Sc3AlInN5 (Cm) was studied in DFT-HSE06 (remark: doubtful: it includes the strain energy of another functional's geometry), where its ΔH_mix relative to Sc3In2N5 (C2/m) and Sc3Al2N5 (C2/m) equals 21.45 meV atom⁻¹.